With LDA, we obtain for a perovskite cell of 4 SrTiO3 units with 1 of its strontium atoms replaced by barium ((001) film at -1% biaxial strain, space group Cmm2, pseudocubic axes a ≤ b) (remark: not checked against measurements; for one orientation of the dopants; omits the quantum motion that keeps real SrTiO3 non-polar; includes local shifts around the defects) a mean Ti polar displacement along the a axis of 0.000 Å, a mean Ti polar displacement ⟨ub⟩ of 0.000 Å and a c component of the average Ti polar displacement of 0.084 Å.

With PBEsol, we obtain for defective CaTiO3 (perovskite, 8 f.u. cell, 1 Ti vacancy + 2 O vacancies) (most stable configuration found, fully relaxed, P1 symmetry, pseudocubic a ≤ b ≤ c) (remark: not checked against measurements; includes local shifts around the defects) a mean Ti polar displacement along the a axis of 0.064 Å, a mean Ti polar displacement ⟨ub⟩ of 0.038 Å and a c component of the average Ti polar displacement of 0.004 Å.

Calculations on a rutile TiO2 supercell (12 formula units) containing 1 oxygen vacancy and 2 Dy substituting for Ti (lowest in energy of the arrangements tried, relaxed to σij = 0, P1 space group, indexed on the ideal rutile cell with a ≤ b) with LDA (remark: not checked against measurements; the rutile cell is partly reconstructed; the rutile cell can't hold a distortion that may lower it; undoped rutile TiO2 comes out much too soft; includes local shifts around the defects) yield a mean Ti polar displacement along the a axis of 0.030 Å, a mean Ti polar displacement ⟨ub⟩ of 0.051 Å and a c component of the average Ti polar displacement of 0.034 Å.

With r2SCAN+rVV10, we obtain for rutile TiO2 with 1 Ba for Ti and 1 O vacancy in 16 formula units (lowest arrangement found, stress-free, space group P1, the ideal rutile cell's axes a ≤ b) (remark: not checked against measurements; the rutile cell is partly reconstructed; the rutile cell can't hold a distortion that may lower it; undoped rutile TiO2 comes out much too soft; includes local shifts around the defects) a mean Ti polar displacement along the a axis of 0.159 Å, a mean Ti polar displacement ⟨ub⟩ of 0.039 Å and a c component of the average Ti polar displacement of 0.034 Å.

Calculations on an anatase cell of 16 TiO2 units in which yttrium replaces 2 of the titanium atoms and 1 oxygen atom is missing (most favorable arrangement found, cell and ions relaxed, space group Pm, axes referred to ideal anatase, a ≤ b) with LDA (remark: not checked against measurements; the anatase cell is probably only metastable; functionals disagree on whether it's polar; includes local shifts around the defects) yield a mean Ti polar displacement along the a axis of 0.000 Å, a mean Ti polar displacement ⟨ub⟩ of 0.005 Å and a c component of the average Ti polar displacement of 0.006 Å.

With PBEsol, we obtain for rutile TiO2 ((110) film at +0.5% biaxial strain, space group Ima2, the ideal rutile cell's axes a ≤ b) (remark: not checked against measurements; undoped rutile TiO2 comes out much too soft) a mean Ti polar displacement along the a axis of 0.000 Å, a mean Ti polar displacement ⟨ub⟩ of 0.000 Å, a c component of the average Ti polar displacement of 0.000 Å and an ionic contribution to the polarization based on formal charges of 0.0 μC/cm².

With LDA, we obtain for perovskite SrTiO3 with 1 Hf for Ti in 4 formula units ((111) film at +2% biaxial strain, space group P1, pseudocubic axes a ≤ b ≤ c) (remark: not checked against measurements; for one orientation of the dopants; omits the quantum motion that keeps real SrTiO3 non-polar; includes local shifts around the defects) a mean Ti polar displacement along the a axis of 0.050 Å, a mean Ti polar displacement ⟨ub⟩ of 0.052 Å and a c component of the average Ti polar displacement of 0.085 Å.

With r2SCAN+rVV10, we obtain for a perovskite cell of 8 SrTiO3 units with 3 of its strontium atoms replaced by calcium (one quasirandom cell at its zero-stress lattice parameters, Pm space group, pseudocubic axes ordered a ≤ b ≤ c) (remark: not checked against measurements; the perovskite cell's tilts and polarity may come from its cation order; omits the quantum motion that keeps real SrTiO3 non-polar; includes local shifts around the defects) a mean Ti polar displacement along the a axis of 0.000 Å, a mean Ti polar displacement ⟨ub⟩ of 0.043 Å and a c component of the average Ti polar displacement of 0.075 Å.

With r2SCAN+rVV10, we obtain for a perovskite superlattice with SrTiO3 and BaTiO3 layered parallel to the (001) plane (2 and 2 cation planes in turn, stress-free, space group Cm, pseudocubic axes a ≤ b) (remark: not checked against measurements; omits the quantum motion that keeps real SrTiO3 non-polar) a mean Ti polar displacement along the a axis of 0.071 Å, a mean Ti polar displacement ⟨ub⟩ of 0.071 Å and a c component of the average Ti polar displacement of 0.092 Å.

With r2SCAN+rVV10, we obtain for a perovskite (SrTiO3)_8 cell with Zn occupying 1 and Ta occupying 2 of the Ti positions (most stable configuration found, fully relaxed, P1 symmetry, pseudocubic a ≤ b ≤ c) (remark: not checked against measurements; its symmetry isn't settled; omits the quantum motion that keeps real SrTiO3 non-polar; includes local shifts around the defects) a mean Ti polar displacement along the a axis of 0.001 Å, a mean Ti polar displacement ⟨ub⟩ of 0.000 Å and a c component of the average Ti polar displacement of 0.086 Å.

Calculations on rutile TiO2 with 1 Ti replaced by Sn in a supercell of 8 formula units ((001)-oriented P1 film, biaxial misfit strain um = +2%, parent rutile cell axes ordered a ≤ b) with PBEsol (remark: not checked against measurements; functionals disagree on whether it's polar; undoped rutile TiO2 comes out much too soft; includes local shifts around the defects) yield a mean Ti polar displacement along the a axis of 0.020 Å, a mean Ti polar displacement ⟨ub⟩ of 0.025 Å and a c component of the average Ti polar displacement of 0.005 Å.

With LDA, we obtain for the 8-formula-unit perovskite CaTiO3 cell containing 2 Ta in place of Ti and 1 vacant Ca site (most stable configuration found, fully relaxed, P1 symmetry, pseudocubic a ≤ b ≤ c) (remark: not checked against measurements; includes local shifts around the defects) a mean Ti polar displacement along the a axis of 0.015 Å, a mean Ti polar displacement ⟨ub⟩ of 0.016 Å and a c component of the average Ti polar displacement of 0.075 Å.

With r2SCAN+rVV10, we obtain for a perovskite cell of 8 SrTiO3 units with 4 of its strontium atoms replaced by calcium (one quasi-random cell, (001) film clamped to the lattice of LaNiO3, space group Pm, pseudocubic axes a ≤ b) (remark: not checked against measurements; the perovskite cell's tilts and polarity may come from its cation order; for one orientation of the dopants; omits the quantum motion that keeps real SrTiO3 non-polar; includes local shifts around the defects) a mean Ti polar displacement along the a axis of 0.000 Å, a mean Ti polar displacement ⟨ub⟩ of 0.005 Å and a c component of the average Ti polar displacement of 0.125 Å.

Calculations on a rutile TiO2/SiO2 (001) superlattice (layers alternately 3 and 1 cation planes thick, stress-free, space group Amm2, a ≤ b in the ideal rutile setting) with LDA (remark: not checked against measurements; undoped rutile TiO2 comes out much too soft) yield a mean Ti polar displacement along the a axis of 0.086 Å, a mean Ti polar displacement ⟨ub⟩ of 0.086 Å and a c component of the average Ti polar displacement of 0.000 Å.

Calculations on a rutile TiO2 supercell (8 formula units) containing 1 oxygen vacancy and 2 Al substituting for Ti (lowest-energy configuration found, (110) film under +1% biaxial strain, space group Cm, ideal rutile axes with a ≤ b) with LDA (remark: not checked against measurements; undoped rutile TiO2 comes out much too soft; includes local shifts around the defects) yield a mean Ti polar displacement along the a axis of 0.026 Å, a mean Ti polar displacement ⟨ub⟩ of 0.026 Å and a c component of the average Ti polar displacement of 0.053 Å.

With PBEsol, we obtain for rutile TiO2 with 6 Ti replaced by Hf in a supercell of 8 formula units (single SQS, zero stress, space group Cm, ideal rutile axes with a ≤ b) (remark: not checked against measurements; undoped rutile TiO2 comes out much too soft; includes local shifts around the defects) a mean Ti polar displacement along the a axis of 0.104 Å, a mean Ti polar displacement ⟨ub⟩ of 0.104 Å and a c component of the average Ti polar displacement of 0.007 Å.

With PBEsol, we obtain for a perovskite cell of 8 SrTiO3 units with 4 of its strontium atoms replaced by calcium (one quasi-random cell, (001) film at -3% biaxial strain, space group P42mc, pseudocubic axes a ≤ b) (remark: not checked against measurements; the perovskite cell's tilts and polarity may come from its cation order; for one orientation of the dopants; omits the quantum motion that keeps real SrTiO3 non-polar; includes local shifts around the defects) a mean Ti polar displacement along the a axis of 0.000 Å, a mean Ti polar displacement ⟨ub⟩ of 0.000 Å and a c component of the average Ti polar displacement of 0.276 Å.

With LDA, we obtain for TiO2 (anatase, 8 f.u.) with Ta on 1 of the Ti sites and N on 1 of the O sites (lowest-energy configuration found, zero stress, space group Cm, ideal anatase axes with a ≤ b) (remark: not checked against measurements; includes local shifts around the defects) a mean Ti polar displacement along the a axis of 0.000 Å, a mean Ti polar displacement ⟨ub⟩ of 0.005 Å, a c component of the average Ti polar displacement of 0.024 Å and an ionic contribution to the polarization based on formal charges of 3.8 μC/cm².

With LDA, we obtain for a rutile TiO2/ZrO2 (100) superlattice (2 and 1 cation planes in turn, stress-free, space group Pnn2, the ideal rutile cell's axes) (remark: not checked against measurements; the rutile cell can't hold a distortion that may lower it; undoped rutile TiO2 comes out much too soft) a mean Ti polar displacement along the a axis of 0.000 Å, a mean Ti polar displacement ⟨ub⟩ of 0.000 Å and a c component of the average Ti polar displacement of 0.144 Å.

With PBEsol, we obtain for a rutile TiO2 supercell (8 formula units) containing 1 oxygen vacancy and 2 Ga substituting for Ti ((001) film, -2% biaxial misfit strain, most stable of the configurations tested, P1 phase, ideal rutile frame with a ≤ b) (remark: not checked against measurements; functionals disagree on whether it's polar; undoped rutile TiO2 comes out much too soft; includes local shifts around the defects) a mean Ti polar displacement along the a axis of 0.075 Å, a mean Ti polar displacement ⟨ub⟩ of 0.053 Å and a c component of the average Ti polar displacement of 0.071 Å.

Calculations on an anatase cell of 16 TiO2 units in which calcium replaces 1 of the titanium atoms and 1 oxygen atom is missing (most stable of the configurations tested, unstressed, P1 space group, axes in the ideal anatase setting with a ≤ b) with PBEsol (remark: not checked against measurements; functionals give different space groups; includes local shifts around the defects) yield a mean Ti polar displacement along the a axis of 0.001 Å, a mean Ti polar displacement ⟨ub⟩ of 0.010 Å and a c component of the average Ti polar displacement of 0.004 Å.

Calculations on perovskite SrTiO3 ((110) film at 0% biaxial strain, space group Cm, pseudocubic axes a ≤ b) with LDA (remark: not checked against measurements; functionals disagree on how polar it is; its symmetry isn't settled; omits the quantum motion that keeps real SrTiO3 non-polar) yield a mean Ti polar displacement along the a axis of 0.001 Å, a mean Ti polar displacement ⟨ub⟩ of 0.000 Å and a c component of the average Ti polar displacement of 0.007 Å.

Calculations on an anatase cell of 16 TiO2 units in which erbium replaces 2 of the titanium atoms and 1 oxygen atom is missing (most favorable arrangement found, cell and ions relaxed, space group Pm, axes referred to ideal anatase, a ≤ b) with LDA (remark: not checked against measurements; the anatase cell is probably only metastable; functionals disagree on whether it's polar; includes local shifts around the defects) yield a mean Ti polar displacement along the a axis of 0.000 Å, a mean Ti polar displacement ⟨ub⟩ of 0.014 Å and a c component of the average Ti polar displacement of 0.006 Å.

Calculations on Ga-doped anatase TiO2 with 2 Ga on the Ti sublattice and 2 H at interstitial sites per 8 f.u. (most stable of the configurations tested, unstressed, P21 space group, axes in the ideal anatase setting with a ≤ b) with r2SCAN+rVV10 (remark: not checked against measurements; includes local shifts around the defects) yield a mean Ti polar displacement along the a axis of 0.023 Å, a mean Ti polar displacement ⟨ub⟩ of 0.023 Å, a c component of the average Ti polar displacement of 0.000 Å and an ionic contribution to the polarization based on formal charges of 1.4 μC/cm².